## ScVB$_2$ (Pmn2$_1$), (100) slab, 6.1 Å film
DFT (PBEsol) results
near-Fermi-level density of states (DOS, window half-width ≈ 0.2 eV): 0.501 states/eV per atom

## InAlPSb (R3m)
rev-vdW-DF2 results
near-Fermi-level density of states (DOS, window half-width ≈ 0.2 eV): 0.074 states/eV per atom

## Co$_2$CuAl, (001) film, about 8 Å thick (on the ordered crystal's own axes)
r2SCAN meta-GGA results
near-Fermi-level density of states (DOS, window half-width ≈ 0.2 eV): 0.584 states/eV per atom
spin polarization ratio near the Fermi energy: -38.81 %
maximum site-projected spin moment: 1.863 μ_B

## Na$_4$PdPtAs$_4$ (C2/m)
PW91 results
remark: doubtful
near-Fermi-level density of states (DOS, window half-width ≈ 0.2 eV): 0.132 states/eV per atom

## Pd$_3$Cu (I4/mmm), (100) slab, 5.7 Å film
DFT (PBEsol) results
near-Fermi-level density of states (DOS, window half-width ≈ 0.2 eV): 1.421 states/eV per atom

## FeB-type YPt (Pnma), (100) surface, 10.4 Å film
revPBE results
near-Fermi-level density of states (DOS, window half-width ≈ 0.2 eV): 0.662 states/eV per atom

## MgIn$_3$ (Pm$\bar{3}$m), (111) slab, 5.4 Å film
DFT (PBE) results
remark: doubtful
near-Fermi-level density of states (DOS, window half-width ≈ 0.2 eV): 0.685 states/eV per atom

## Ca$_6$AuMg (C2/m), (100) slab, 11.8 Å film
DFT (PBEsol) results
near-Fermi-level density of states (DOS, window half-width ≈ 0.2 eV): 1.023 states/eV per atom

## SnSi$_4$C$_2$Ge$_3$ (Cm), (010) slab, 5.5 Å film
r2SCAN meta-GGA results
near-Fermi-level density of states (DOS, window half-width ≈ 0.2 eV): 0.326 states/eV per atom

## PdAu (R-3m), (11-20) surface, 7.2 Å film
DFT (PBE) results
near-Fermi-level density of states (DOS, window half-width ≈ 0.2 eV): 0.768 states/eV per atom

## HfRuTiN$_3$ (Imm2)
DFT (PBEsol) results
near-Fermi-level density of states (DOS, window half-width ≈ 0.2 eV): 0.383 states/eV per atom

## MnFeNi2 (I-4m2), (100) surface, 5.3 Å film
DFT (PBEsol) results
near-Fermi-level density of states (DOS, window half-width ≈ 0.2 eV): 1.052 states/eV per atom
spin polarization ratio near the Fermi energy: -46.23 %
maximum site-projected spin moment: 3.931 μ_B